La$_{3}$BiSe$_{3}$ in R3c, #161 by r²SCAN+rVV10 -> shear modulus μ 34 GPa, tensile modulus 86 GPa
Co$_{19}$Si$_{8}$B$_{4}$ in C2, #5 by r2SCAN meta-GGA -> density 7.51 g/cc, decomposition energy ΔE$_{d}$ (compound minus competing phases) -7 meV atom⁻¹, E$_{coh}$ per atom 5.23 eV/atom, DOS(E$_{F}$) 0.29 per eV per atom